Relaxed structures from a DFT study of one CH4 molecule in amorphous As2Se3

They can include metastable forms, forms that only their symmetry keeps from distorting, and reference structures, such as a clean host or a free molecule. Many lattices were held, and may come from another functional. Learned potentials proposed many of the starting structures, and made any amorphous part.

A cell of the film with one added CH4 (42 As, 1 C, 4 H and 63 Se atoms), relaxed in r2SCAN+rVV10:
110
Lattice="14.9012 -0.2211 -0.0206 -0.2177 14.3998 -0.0265 -0.032 -0.0269 14.0221" pbc="T T T"
As 11.013 9.752 0.134
Se 1.737 12.018 0.177
As 5.68 6.129 0.425
As 12.345 3.52 0.527
As 4.623 1.229 0.681
As 2.098 4.177 0.883
As 1.105 0.561 1.018
As 9.381 5.332 1.211
Se 1.319 6.445 1.416
Se 13.58 11.916 1.75
Se 6.354 10.68 1.828
Se 0.575 2.781 2.082
Se 4.136 3.747 2.236
Se 8.327 2.468 2.34
Se 9.537 7.495 2.294
As 3.995 10.451 2.363
As 8.715 12.6 2.407
Se 10.844 13.837 2.647
Se 3.441 0.046 2.751
As -0.152 10.266 2.813
As 7.2 7.481 2.872
As 6.665 0.901 3.024
Se 12.653 8.917 3.07
As 10.507 2.71 3.42
As 13.259 6.58 3.438
Se 4.1 8.276 3.419
Se 0.757 6.908 3.655
Se 9.36 10.659 3.74
As 3.401 2.107 3.942
As 7.131 9.762 3.916
Se 14.748 0.135 4.211
Se 7.451 13.518 4.223
Se 13.53 3.501 4.405
Se 3.837 11.503 4.539
Se 10.823 0.648 4.671
Se 5.625 1.921 4.943
As 7.344 6.008 4.934
As 13.182 12.643 4.907
Se 0.155 11.33 4.966
Se 10 4.256 5.18
As 4.253 9.371 5.618
Se 5.08 6.248 5.683
As 13.788 1.574 5.837
Se 12.786 6.711 5.793
As 12.236 4.423 6.183
Se 8.659 7.637 6.221
Se 1.975 9.094 6.398
Se 11.824 9.874 6.614
Se 1.104 2.35 6.795
Se 1.989 5.487 7.023
Se 2.355 13.501 6.983
As 8.518 0.956 7.112
As 4.975 4.203 7.066
Se 13.136 13.24 7.261
Se 5.645 11.828 7.538
Se 9.086 13.076 7.469
Se 7.334 4.005 7.57
As 13.576 10.908 7.923
Se 10.404 2.116 8.038
As 7.189 8.212 8.057
H 10.506 6.242 8.25
As 0.41 4.131 8.257
As 2.197 7.586 8.272
As 1.231 0.161 8.696
As 10.918 9.122 8.724
As 3.874 12.84 8.733
Se 8.628 10.02 8.759
H 12.169 5.923 8.85
Se -0.122 7.851 8.862
Se 6.975 0.783 8.988
H 10.888 4.684 8.998
C 11.103 5.754 9.024
As 7.327 12.828 9.056
Se 4.563 5.077 9.266
As 2.564 10.895 9.545
Se 2.993 1.626 9.594
As 6.862 4.695 9.875
Se 12.159 10.817 9.905
Se 13.231 1.279 10.006
H 10.822 6.159 9.999
Se 7.806 6.918 10
As 10.841 0.899 10.08
Se 0.845 12.432 10.235
Se 1.456 3.248 10.292
As 12.928 3.551 10.826
As 0.356 8.754 11.078
As 10.521 2.983 11.471
Se 4.034 10.839 11.503
As 4.036 7.508 11.695
Se 13.208 7.542 11.811
As 9.288 12.047 11.768
As 6.396 -0.059 11.989
Se 1.688 6.956 12.005
Se 9.936 8.787 12.209
Se 4.565 5.243 12.394
As 2.982 12.883 12.38
Se 8.075 10.139 12.685
Se 6.191 2.13 12.764
Se 14.07 3.549 12.917
Se 8.335 13.93 12.951
Se 14.191 -0.031 13.317
Se 2.569 1.414 13.358
Se 7.785 5.657 13.427
As 14.271 11.999 13.418
Se 11.101 12.097 13.402
Se 10.902 1.85 13.529
Se 11.226 5.508 13.747
Se 4.978 8.365 13.762
Se 13.138 8.575 13.93
Se 4.952 13.191 13.885

A cell of the film with one added CH4 (42 As, 1 C, 4 H and 63 Se atoms), relaxed in r2SCAN+rVV10:
110
Lattice="14.9012 -0.2211 -0.0206 -0.2177 14.3998 -0.0265 -0.032 -0.0269 14.0221" pbc="T T T"
As 10.864 9.745 0.181
As 12.113 3.884 0.301
As 5.481 6.073 0.289
Se 1.708 12.197 0.314
As 8.917 5.357 0.533
As 4.544 1.401 0.692
As 1.833 4.279 0.954
As 0.987 0.677 1.079
Se 1.065 6.542 1.552
Se 6.18 10.656 1.822
Se 13.52 11.879 1.796
Se 9.39 7.286 1.964
Se 0.283 2.859 2.096
Se 8.549 2.409 2.343
Se 3.905 3.927 2.284
As 8.604 12.604 2.392
As 3.863 10.473 2.544
Se 3.456 0.183 2.73
As 7.09 7.421 2.66
Se 10.808 13.685 2.71
As 14.706 9.992 2.782
As 6.704 1.046 2.978
Se 12.579 8.901 3.077
As 10.731 2.522 3.477
Se 3.986 8.271 3.544
As 13.159 6.593 3.633
Se 9.247 10.635 3.662
Se 0.647 6.96 3.833
As 7.065 9.639 3.83
As 3.365 2.22 3.97
Se 7.329 13.58 4.184
Se 14.866 0.188 4.3
As 7.373 5.886 4.632
Se 13.598 3.524 4.665
Se 4 11.485 4.736
Se 10.883 0.462 4.773
Se 5.62 2.098 4.88
Se 0.307 11.342 4.889
Se 10.1 4.215 5.043
As 13.334 12.67 4.968
Se 5.205 6.166 5.617
Se 8.876 7.51 5.724
As 4.329 9.31 5.748
As 13.937 1.557 6.01
Se 12.748 6.716 6.009
As 12.153 4.425 6.348
Se 12.339 9.852 6.482
Se 2.053 9.175 6.62
Se 1.269 2.374 6.908
As 8.554 0.786 7.054
Se 2.462 13.481 7.121
As 5.1 4.243 7.169
Se 2.159 5.561 7.175
Se 7.461 3.692 7.25
Se 13.35 13.239 7.337
Se 9.136 12.899 7.41
Se 5.665 11.653 7.705
As 7.856 7.709 7.88
Se 10.417 2.018 7.992
As 13.918 10.936 7.964
As 0.588 4.164 8.365
As 2.2 7.633 8.469
As 11.361 8.945 8.507
Se 9.068 9.713 8.473
As 1.382 0.235 8.799
Se 14.734 7.56 8.889
As 3.946 12.767 8.89
Se 7.056 0.619 8.978
As 7.449 12.689 9.082
Se 5.284 5.286 9.323
Se 9.097 6.243 9.351
As 7.534 4.395 9.574
H 5.296 8.455 9.646
Se 3.176 1.665 9.705
Se 12.377 10.698 9.823
As 2.56 10.905 9.771
As 10.981 0.769 9.989
Se 13.301 1.429 9.951
H 6.538 9.691 10.002
C 6.093 8.753 10.331
Se 1.65 3.307 10.395
H 6.856 7.971 10.378
Se 0.88 12.517 10.374
As 12.702 3.683 10.668
As 0.053 8.744 11.138
As 10.392 2.82 11.347
H 5.705 8.893 11.34
Se 12.844 7.579 11.767
Se 3.98 10.959 11.758
As 3.462 7.326 11.894
As 9.307 12.166 11.858
As 6.397 0.059 12.027
Se 1.145 6.88 12.241
Se 9.83 8.943 12.172
As 2.947 13.035 12.492
Se 4.01 5.088 12.574
Se 6.13 2.27 12.668
Se 13.877 3.78 12.751
Se 8.013 10.327 12.761
Se 7.41 6.21 12.894
Se 8.356 14.083 12.986
Se 10.801 5.548 13.128
Se 14.082 0.001 13.41
Se 2.449 1.558 13.421
Se 10.862 1.953 13.519
As 14.267 12.04 13.49
Se 11.089 12.124 13.523
Se 4.482 8.236 13.931
Se 12.921 8.459 13.97
Se 4.935 13.394 13.985

A cell of the film with one added CH4 (42 As, 1 C, 4 H and 63 Se atoms), relaxed in r2SCAN+rVV10:
110
Lattice="14.9012 -0.2211 -0.0206 -0.2177 14.3998 -0.0265 -0.032 -0.0269 14.0221" pbc="T T T"
Se 13.086 8.695 0.02
Se 5.148 13.773 0.174
As 12.44 3.955 0.334
As 11.089 10.1 0.29
As 4.681 1.797 0.569
As 8.936 5.397 0.699
Se 2.054 12.489 0.759
As 1.65 4.554 0.907
As 1.188 0.94 1.313
Se 5.65 10.076 1.261
Se 8.951 1.903 1.643
Se 0.675 6.699 1.615
Se 3.898 4.531 1.924
Se 9.283 7.462 1.94
As 3.352 9.658 2.018
Se 13.652 11.945 2.024
As 8.275 12.657 2.194
Se 0.349 3.084 2.259
As 6.835 1.329 2.577
Se 10.628 13.282 2.716
Se 3.713 0.922 2.851
As 7.091 7.197 2.875
As 10.883 2.196 3.116
As 14.524 9.941 3.108
Se 12.312 9.041 3.293
Se 8.688 10.637 3.438
Se 3.726 7.762 3.517
As 6.536 9.565 3.452
As 12.73 6.653 3.587
As 3.882 3.077 3.869
Se 0.221 6.886 3.926
Se 3.267 11.13 3.944
Se 7.055 13.755 3.925
Se 6.348 3.209 3.999
Se 9.85 3.997 4.268
Se 14.685 0.198 4.438
Se 10.655 0.269 4.608
Se 13.372 3.515 4.883
As 13.101 12.714 5.116
As 7.67 6.356 5.161
Se -0.008 11.311 5.245
As 3.983 9.309 5.385
H 4.226 0.442 5.473
Se 5.336 6.047 5.74
H 5.826 1.131 5.886
Se 12.013 6.632 5.893
As 11.461 4.311 6.09
C 5.001 0.509 6.24
As 13.859 1.559 6.223
Se 8.23 8.436 6.224
H 5.148 13.902 6.427
Se 1.831 9.082 6.531
Se 11.984 9.75 6.834
Se 1.259 2.282 6.877
H 4.58 0.945 7.147
As 8.615 0.502 7.186
Se 7.682 3.443 7.151
As 5.336 4.061 7.198
Se 2.383 5.465 7.241
Se 2.244 13.014 7.389
Se 9.139 12.594 7.537
Se 13.1 13.212 7.497
Se 5.567 11.233 7.883
As 13.696 10.902 8.066
Se 10.421 1.802 8.16
As 0.754 4.082 8.375
As 2.397 7.644 8.381
As 7.718 7.754 8.493
As 1.379 -0.028 9.044
Se 7.025 0.351 9.024
As 11.22 8.957 8.994
As 3.97 12.572 9.021
Se 9.356 6.093 9.083
As 7.404 12.382 9.145
Se 0.112 7.475 9.183
Se 8.908 9.688 9.31
Se 5.642 5.019 9.372
As 7.899 4.149 9.454
Se 3.231 1.425 9.767
Se 13.422 1.421 10.069
Se 12.36 10.747 10.116
As 11.134 0.667 10.188
As 2.687 10.855 10.237
Se 1.786 3.164 10.398
As 12.703 3.682 10.616
Se 0.97 12.48 10.742
As 0.152 8.899 11.149
As 3.214 6.648 11.172
Se 5.242 7.99 11.399
As 10.532 2.709 11.549
As 9.375 12.197 11.755
As 6.466 0.076 11.97
Se 13.041 7.609 11.956
Se 4.184 11.086 12.147
Se 6.155 2.337 12.343
Se 14.016 4.128 12.574
Se 9.874 8.989 12.551
Se 7.695 6.056 12.711
Se 1.714 7.766 12.669
Se 4.05 5.07 12.78
As 3.161 13.199 12.783
Se 8.511 14.22 12.76
Se 8.089 10.468 12.909
Se 10.876 5.513 13.325
Se 11.267 12.317 13.285
Se 2.467 1.746 13.478
As 5.589 6.85 13.513
Se 11.441 1.865 13.58
Se 14.264 -0.026 13.719
As 14.661 12.068 13.854

A cell of the film with one added CH4 (42 As, 1 C, 4 H and 63 Se atoms), relaxed in r2SCAN+rVV10:
110
Lattice="14.9012 -0.2211 -0.0206 -0.2177 14.3998 -0.0265 -0.032 -0.0269 14.0221" pbc="T T T"
Se 4.949 13.449 -0.032
As 10.812 9.715 0.148
As 5.51 6.139 0.229
As 12.108 3.862 0.329
Se 1.719 12.171 0.271
As 8.882 5.351 0.472
As 4.538 1.434 0.674
As 1.807 4.294 0.938
As 0.985 0.684 1.07
Se 1.035 6.562 1.518
Se 6.176 10.56 1.764
Se 13.513 11.917 1.778
Se 9.388 7.235 1.954
Se 0.283 2.851 2.107
Se 8.54 2.429 2.334
Se 3.891 3.989 2.254
As 3.843 10.297 2.413
As 8.556 12.599 2.374
Se 3.442 0.246 2.725
As 7.101 7.381 2.703
Se 10.756 13.683 2.672
As 14.66 10.029 2.798
As 6.682 1.083 2.975
Se 12.54 8.924 3.074
As 10.733 2.521 3.453
Se 4.001 8.159 3.534
As 13.141 6.617 3.619
Se 9.214 10.647 3.665
Se 0.631 6.984 3.801
As 7.042 9.628 3.816
As 3.351 2.294 3.948
Se 7.28 13.586 4.161
Se 14.858 0.195 4.322
Se 13.599 3.541 4.635
Se 3.831 11.43 4.564
Se 10.852 0.453 4.741
As 7.398 5.883 4.707
Se 5.604 2.155 4.869
Se 0.216 11.369 4.919
Se 10.125 4.234 5.005
As 13.263 12.718 4.983
As 4.281 9.338 5.685
Se 5.264 6.21 5.765
Se 8.907 7.513 5.759
As 13.93 1.597 6.004
Se 12.758 6.735 6.001
As 12.165 4.444 6.329
Se 12.231 9.885 6.523
Se 2.011 9.192 6.57
Se 1.255 2.422 6.909
Se 2.351 13.543 7.049
As 8.579 0.735 7.092
Se 7.543 3.664 7.212
Se 2.186 5.587 7.195
As 5.192 4.253 7.278
Se 5.629 11.99 7.352
Se 13.275 13.269 7.356
Se 9.153 12.845 7.459
Se 10.449 1.977 7.99
As 7.995 7.531 7.978
As 13.856 10.963 7.955
As 0.588 4.217 8.367
As 2.148 7.681 8.448
As 11.345 8.953 8.577
Se 9.023 9.617 8.616
H 5.349 8.156 8.661
As 3.915 12.876 8.738
As 1.33 0.281 8.786
Se 14.681 7.59 8.859
As 7.349 12.637 9.005
Se 7.13 0.613 9.062
H 5.988 9.77 9.105
Se 9.347 6.082 9.36
Se 5.516 5.196 9.466
C 5.499 8.868 9.476
As 7.751 4.255 9.565
Se 3.154 1.67 9.692
As 2.594 10.977 9.701
H 4.525 9.127 9.889
Se 12.376 10.715 9.867
As 11.024 0.746 10
Se 13.328 1.459 9.951
H 6.101 8.41 10.266
Se 0.901 12.545 10.339
Se 1.653 3.337 10.39
As 12.711 3.698 10.701
As 0.046 8.759 11.11
As 10.419 2.785 11.371
Se 4.058 11.055 11.676
As 3.487 7.246 11.788
Se 12.863 7.562 11.777
As 9.27 12.132 11.787
As 6.391 0.059 12.019
Se 9.867 8.909 12.096
Se 1.159 6.89 12.188
Se 7.964 10.221 12.548
As 2.951 13.07 12.469
Se 6.141 2.275 12.649
Se 3.976 5.054 12.631
Se 13.884 3.769 12.786
Se 7.426 6.263 12.812
Se 8.341 14.027 12.969
Se 10.812 5.517 13.127
Se 14.087 -0.007 13.382
Se 2.436 1.578 13.41
Se 10.881 1.916 13.541
As 14.27 12.037 13.477
Se 11.023 12.084 13.482
Se 4.532 8.288 13.742
Se 12.895 8.466 13.973

A cell of the film with one added CH4 (42 As, 1 C, 4 H and 63 Se atoms), relaxed in r2SCAN+rVV10:
110
Lattice="14.9012 -0.2211 -0.0206 -0.2177 14.3998 -0.0265 -0.032 -0.0269 14.0221" pbc="T T T"
Se 13.032 8.571 0.021
Se 1.744 11.959 0.088
As 10.913 9.788 0.308
As 12.307 3.898 0.376
As 5.425 6.259 0.585
As 4.505 1.212 0.678
As 0.951 0.47 0.913
As 1.711 4.078 0.9
As 9.25 5.383 1.107
Se 1.01 6.365 1.481
Se 13.668 11.942 1.726
Se 0.141 2.615 1.948
Se 6.288 10.749 1.864
Se 8.542 1.854 2.122
H 6.426 3.779 2.183
Se 3.668 3.696 2.312
Se 9.476 7.512 2.31
As 3.939 10.566 2.462
As 8.746 12.63 2.471
Se 3.097 14.321 2.622
H 7.603 4.94 2.801
As 14.728 10.038 2.827
Se 10.977 13.642 2.812
As 6.611 0.716 3.024
As 7.175 7.63 3.028
C 6.706 4.375 3.051
Se 12.571 9.032 3.147
As 10.592 2.388 3.342
H 5.889 5.042 3.326
As 13.028 6.652 3.453
Se 3.983 8.374 3.49
Se 0.523 6.847 3.734
Se 9.346 10.679 3.77
H 6.941 3.717 3.885
As 3.239 1.894 3.969
As 7.081 9.916 3.99
Se 14.732 0.143 4.338
Se 7.453 13.448 4.318
Se 13.455 3.505 4.532
Se 3.851 11.588 4.656
Se 10.892 0.476 4.813
Se 5.481 1.736 4.925
Se 9.839 4.083 4.852
Se 0.232 11.36 4.959
As 13.22 12.635 5.068
As 7.468 6.372 5.217
As 4.205 9.423 5.694
Se 12.416 6.711 5.781
Se 5.163 6.418 5.904
As 13.763 1.592 5.964
As 11.914 4.406 6.127
Se 8.537 8.207 6.374
Se 1.926 9.113 6.503
Se 11.897 9.904 6.698
Se 1.113 2.405 6.868
Se 2.399 13.536 6.998
As 8.505 0.894 7.152
As 5.011 4.317 7.176
Se 2.031 5.543 7.15
Se 13.268 13.226 7.424
Se 7.388 3.898 7.485
Se 5.708 11.761 7.574
Se 9.14 13.037 7.566
As 13.691 10.882 8.012
Se 10.316 2.156 8.122
As 0.481 4.159 8.388
As 2.162 7.64 8.403
As 7.381 8.211 8.487
As 1.336 0.232 8.734
As 3.92 12.803 8.731
As 11.065 9.058 8.803
Se 14.717 7.61 8.919
Se 6.934 0.714 8.995
As 7.353 12.774 9.118
Se 8.84 10.014 9.157
Se 4.873 5.159 9.428
Se 3.134 1.677 9.599
As 2.596 10.876 9.555
As 7.177 4.535 9.823
Se 8.476 6.585 9.879
Se 13.24 1.503 9.982
Se 12.311 10.745 10.005
As 10.912 0.872 10.085
Se 0.917 12.447 10.251
Se 1.597 3.267 10.371
As 12.617 3.753 10.681
As 0.188 8.823 11.14
As 10.376 2.882 11.525
Se 4.111 10.873 11.484
As 3.834 7.558 11.814
Se 13.04 7.603 11.879
As 9.3 12.118 11.854
As 6.396 -0.007 12.002
Se 1.496 7.052 12.151
As 2.998 12.894 12.333
Se 9.775 8.837 12.415
Se 4.308 5.311 12.616
Se 6.091 2.171 12.749
Se 13.93 3.927 12.672
Se 7.984 10.295 12.8
Se 8.364 14.062 12.948
Se 14.145 -0.183 13.146
Se 2.474 1.395 13.335
Se 10.884 5.622 13.429
As 14.264 11.858 13.364
Se 7.489 5.752 13.502
Se 11.082 12.11 13.514
Se 11.058 1.95 13.612
Se 4.785 8.484 13.846
Se 4.939 13.238 13.903

A cell of the film with one added CH4 (42 As, 1 C, 4 H and 63 Se atoms), relaxed in r2SCAN+rVV10:
110
Lattice="14.9012 -0.2211 -0.0206 -0.2177 14.3998 -0.0265 -0.032 -0.0269 14.0221" pbc="T T T"
Se 13.185 8.592 0.025
Se 1.95 11.801 0.043
As 11.035 9.782 0.224
As 12.521 3.801 0.357
As 4.753 1.096 0.539
As 2.012 3.929 0.554
As 5.641 6.237 0.593
As 1.242 0.33 0.92
Se 1.243 6.221 1.126
As 9.44 5.397 1.266
Se 4.234 3.395 1.719
Se 13.863 11.969 1.68
Se 0.583 2.574 1.875
Se 6.491 10.678 1.933
Se 8.597 2.356 2.232
Se 9.594 7.585 2.341
As 4.114 10.508 2.401
As 8.852 12.574 2.462
Se 11.02 13.735 2.684
Se 3.368 14.263 2.688
As -0.079 10.25 2.817
As 6.835 0.918 2.942
As 7.287 7.525 3.022
Se 12.623 9.098 3.068
H 3.292 5.523 3.176
As 12.958 6.678 3.182
Se 0.456 6.73 3.302
As 10.749 2.617 3.369
Se 4.141 8.331 3.432
As 3.522 1.965 3.711
Se 9.431 10.685 3.896
H 2.178 4.514 4.148
As 7.199 9.802 4.054
C 3.051 5.171 4.178
Se 7.574 13.573 4.226
Se 0.044 0.365 4.331
Se 13.769 3.508 4.484
H 3.914 4.643 4.59
Se 3.888 11.528 4.583
Se 11.022 0.595 4.683
Se 5.734 2.036 4.769
H 2.828 6.029 4.81
Se 0.293 11.324 4.948
As 13.346 12.669 4.99
Se 10.163 4.182 5.085
As 7.544 6.089 5.092
Se 12.821 6.771 5.583
As 4.203 9.366 5.642
As 13.964 1.586 5.926
As 12.36 4.5 6.133
Se 5.491 6.561 6.223
Se 9.007 7.65 6.287
Se 1.919 8.833 6.271
Se 12.079 9.867 6.638
Se 1.291 2.362 6.903
Se 2.584 13.513 6.937
As 8.693 0.953 7.087
As 5.179 4.313 7.2
Se 13.372 13.228 7.348
Se 2.143 5.443 7.352
Se 9.316 13.082 7.437
Se 5.894 11.76 7.472
Se 7.533 3.898 7.608
As 13.854 10.886 7.949
Se 10.516 2.184 8.09
As 7.585 8.129 8.184
As 2.225 7.665 8.368
As 0.609 4.018 8.525
As 1.486 0.138 8.694
As 11.253 9.027 8.742
As 4.091 12.733 8.661
Se 7.138 0.714 8.937
Se -0.104 7.888 8.931
Se 9.015 9.954 8.893
As 7.549 12.772 9.009
As 2.699 10.793 9.346
Se 4.894 4.986 9.481
Se 3.292 1.545 9.594
As 7.24 4.561 9.933
Se 12.479 10.737 9.944
Se 13.346 1.372 10.034
Se 8.358 6.701 9.98
As 10.985 0.861 10.056
Se 1.049 12.351 10.141
Se 1.723 3.046 10.47
As 12.734 3.656 10.614
As 0.392 8.821 11.124
Se 4.174 10.564 11.274
As 10.504 2.864 11.526
As 4.152 7.528 11.742
As 9.473 12.102 11.788
Se 1.792 6.999 11.94
Se 13.265 7.595 11.901
As 6.367 14.245 11.907
Se 9.948 8.824 12.303
As 3.243 12.64 12.258
Se 14.057 4.006 12.576
Se 4.559 5.26 12.608
Se 6.199 2.054 12.713
Se 8.15 10.274 12.711
Se 8.534 14.024 12.925
Se 14.385 -0.226 13.165
Se 2.69 1.113 13.217
As 14.461 11.808 13.333
Se 11.27 12.091 13.434
Se 11.254 1.888 13.57
Se 7.715 5.638 13.59
Se 11.071 5.568 13.56
Se 5.236 12.913 13.693
Se 5.022 8.458 13.808

A cell of the film with one added CH4 (42 As, 1 C, 4 H and 63 Se atoms), relaxed in r2SCAN+rVV10:
110
Lattice="14.4986 0.0658 0.3982 0.066 14.5726 -0.5141 0.3982 -0.5143 14.3585" pbc="T T T"
Se 4.468 5.587 0.245
As 11.923 3.526 0.445
Se 7.608 3.298 0.544
Se 8.599 13.637 0.537
As 0.995 13.918 0.557
Se 12.501 7.04 0.918
As 0.094 5.88 1.029
As 8.896 8.652 1.349
Se 3.269 14.105 1.314
Se 0.331 11.72 1.438
Se 10.898 1.636 1.539
Se 2.735 3.359 1.609
Se 13.894 3.627 1.832
Se 10.21 10.576 1.769
Se 3.927 10.34 1.887
As 4.97 4.198 2.116
As 7.115 12.856 2.254
As 8.888 2.54 2.5
As 9.683 4.926 2.662
As 3.513 8.062 2.691
Se 6.894 8.594 2.848
Se 1.162 8.568 2.858
Se 5.966 0.401 3.188
Se 11.589 13.306 3.28
Se 0.175 6.491 3.366
As 5.434 10.522 3.738
Se 10.242 7.954 3.793
Se 7.631 5.285 3.88
As 13.867 12.67 3.869
As 2.238 -0.013 3.97
As 2.234 3.726 3.976
Se 4.109 5.225 4.218
Se 11.294 4.707 4.422
Se 8.296 13.111 4.355
As 8.138 7.558 4.708
Se 3.588 13.002 4.748
As 11.228 2.339 4.836
Se 3.452 1.823 4.94
Se 13.629 1.799 4.862
Se 4.331 8.746 4.924
Se 13.137 10.604 4.862
As 10.943 11.676 4.973
As 1.668 11.762 5.548
As 6.537 0.133 5.594
Se 7.659 2.253 5.747
Se 7.621 10.444 6.455
Se 11.149 13.31 6.783
Se 2.442 6.66 6.943
As 1.993 4.314 7.035
Se 0.699 13.4 7.088
As 5.997 12.007 7.216
As 13.626 2.114 7.254
Se 11.259 2.509 7.257
Se 11.004 6.661 7.324
Se 2.908 10.734 7.348
Se 14.09 4.492 7.495
Se 14.122 8.693 7.683
Se 8.045 4.868 7.77
Se 10.752 9.895 7.786
Se 7.559 13.749 7.986
As 8.034 2.475 8.13
Se 3.788 -0.066 8.336
As 7.774 8.919 8.379
As 12.053 11.811 8.442
As 0.861 7.14 8.698
As 2.392 12.755 8.696
Se 5.379 8.68 8.777
As 12.073 8.197 8.862
As 10.043 5.273 9.037
Se 5.863 2.514 9.145
Se 2.636 4.044 9.371
As 5.532 10.95 9.514
H 10.422 0.963 9.626
As 5.7 0.198 9.82
H 12.194 0.851 9.825
Se 2.195 8.619 10.07
Se 7.83 10.592 10.114
C 11.271 1.27 10.24
H 11.342 2.361 10.274
As 0.713 3.054 10.339
Se 9.196 7.027 10.541
Se 10.906 12.39 10.48
Se 14.3 10.966 10.683
Se 1.529 0.822 10.954
Se 4.835 5.805 11.02
H 11.144 0.874 11.248
As 13.106 12.988 11.336
Se 8.62 3.832 11.608
As 2.799 6.91 11.707
As 4.086 13.587 11.71
Se 12.078 5.12 11.812
Se 8.273 0.307 12.196
As 6.07 7.56 12.158
Se 1.352 3.866 12.518
As 9.814 5.743 12.491
Se 12.016 8.759 12.571
Se 1.978 12.731 12.672
Se 5.949 12.462 12.779
As 13.392 6.809 12.928
As 14.012 10.137 12.936
Se 4.001 8.547 13.01
Se 4.598 1.183 13.06
Se 13.139 1.47 13.125
As 9.49 2.178 13.118
As 0.986 1.554 13.227
Se 13 12.226 13.635
As 6.639 0.1 14.003
Se 7.996 9.48 13.994
As 9.857 10.996 13.993
Se 6.864 6.273 14.071

A cell of the film with one added CH4 (42 As, 1 C, 4 H and 63 Se atoms), relaxed in r2SCAN+rVV10:
110
Lattice="14.4986 0.0658 0.3982 0.066 14.5726 -0.5141 0.3982 -0.5143 14.3585" pbc="T T T"
Se 4.428 5.471 0.174
As 11.852 3.512 0.41
As 1.016 13.937 0.535
Se 7.787 3.237 0.592
Se 8.529 13.618 0.592
Se 12.45 7.119 0.97
As 8.803 8.565 1.343
Se 3.298 14.079 1.301
As 14.542 5.998 1.381
Se 0.333 11.732 1.364
Se 2.683 3.235 1.539
Se 11.067 1.577 1.621
Se 13.84 3.675 1.747
Se 3.977 10.275 1.834
Se 10.083 10.497 1.861
As 4.913 4.07 2.038
As 6.976 12.883 2.267
As 9.009 2.396 2.555
As 3.469 8.026 2.653
Se 1.128 8.569 2.798
As 9.792 4.776 2.868
Se 6.855 8.408 2.902
Se 11.504 13.184 3.15
Se 5.964 0.468 3.272
Se 0.166 6.486 3.331
As 5.464 10.408 3.708
Se 10.269 7.844 3.812
As 13.804 12.643 3.784
As 2.151 3.677 3.89
As 2.232 -0.108 3.956
Se 7.684 5.144 3.96
Se 4.06 5.13 4.111
Se 8.176 12.946 4.37
Se 11.351 4.544 4.686
Se 3.665 12.951 4.696
As 8.196 7.44 4.753
Se 13.127 10.553 4.769
Se 4.252 8.712 4.902
As 10.923 11.605 4.919
Se 13.683 1.649 4.976
Se 3.299 1.793 4.98
As 11.286 2.187 5.133
As 1.744 11.694 5.469
As 6.548 0.064 5.672
Se 7.842 2.081 5.834
Se 7.521 10.306 6.529
H 6.154 6.287 6.604
Se 11.178 13.361 6.594
Se 2.049 6.911 6.725
As 1.958 4.529 6.857
H 5.527 4.654 6.934
Se 0.747 13.387 6.933
H 4.511 6.1 7.242
As 13.872 2.066 7.34
C 5.523 5.694 7.271
Se 2.883 10.704 7.348
As 5.934 11.916 7.254
Se 14.083 4.479 7.419
Se 11.029 6.832 7.44
Se 11.495 2.348 7.582
Se 8.532 4.598 7.704
Se 13.968 8.995 7.843
Se 7.564 13.623 7.971
Se 10.624 10.176 8.139
As 8.247 2.251 8.216
Se 3.823 -0.081 8.319
H 5.909 5.749 8.29
As 12.162 12.06 8.352
As 7.698 8.877 8.517
As 2.354 12.766 8.632
As 0.698 7.288 8.678
Se 5.297 8.659 8.903
As 11.963 8.4 9.045
As 10.34 5.252 9.117
Se 6.029 2.441 9.165
Se 2.714 4.168 9.162
As 5.445 10.939 9.589
As 5.748 0.138 9.816
Se 2.154 8.647 10.051
Se 11.317 13.52 10.077
As 0.793 3.203 10.179
Se 7.737 10.599 10.197
Se 9.191 6.866 10.612
Se 14.064 11.083 10.642
Se 1.591 0.968 10.801
Se 4.77 5.762 11.068
As 13.372 13.316 11.377
Se 8.867 3.677 11.624
As 2.743 6.927 11.683
As 4.043 13.617 11.663
Se 12.225 5.248 11.865
Se 8.252 0.203 12.203
As 6.038 7.501 12.18
Se 1.351 3.96 12.404
As 9.917 5.647 12.557
Se 1.938 12.769 12.628
Se 11.887 8.877 12.677
Se 5.853 12.478 12.803
Se 13.043 1.616 12.916
As 13.825 10.369 12.947
Se 4.586 1.211 13.001
As 0.912 1.647 13.047
As 13.38 7.014 13.016
Se 3.97 8.522 13.014
As 9.595 1.973 13.156
Se 12.778 12.453 13.579
As 6.592 0.105 13.994
Se 6.837 6.153 14.049
Se 7.892 9.442 14.073
As 9.764 10.959 14.089
